Task: estimate the optB86b-vdW result for AcCl2F (C2/m, no. 12).
Answer: density 5.66 g/cm³ and energy above competing phases 29 meV/atom

Task: estimate the r2SCAN meta-GGA result for NaVO2 (P3m1, no. 156).
Answer: density 4.24 g/cm³, energy above competing phases 22 meV/atom and cohesive energy 5.24 eV/atom

Q: What does r²SCAN+U give for Li6Mn3Sn5O16 (P1)?
A: The density is 5.30 g/cm³ and the energy above competing phases is 41 meV/atom.

Q: What does r²SCAN+rVV10 give for caustic soda (NaOH) (R3m, no. 160)?
A: The density is 2.29 g/cm³, the energy above competing phases is 47 meV/atom and the cohesive energy is 3.53 eV/atom.
In experiments on NaOH (Cmcm), the density is 2.03 g/cm³ and the cohesive energy is 999.75 kJ/mol (enthalpy of atomisation at 298.15 K).

Task: estimate the r2SCAN meta-GGA result for LaBe2H7 (Cm, no. 8).
Answer: density 3.14 g/cm³ and cohesive energy 3.12 eV/atom

Task: estimate the r2SCAN meta-GGA result for Sr2Mn2CuP2N (Immm, no. 71).
Answer: density 4.75 g/cm³ and cohesive energy 4.01 eV/atom

Q: What does r2SCAN meta-GGA give for CaFe2O5 (Pmmn, no. 59)?
A: The density is 3.93 g/cm³, the energy above competing phases is 84 meV/atom and the cohesive energy is 5.07 eV/atom.

Q: What does r²SCAN+rVV10 give for HgPt2I6 (P-1, no. 2) (spin-unpolarized)?
A: The density is 6.89 g/cm³ and the cohesive energy is 2.59 eV/atom.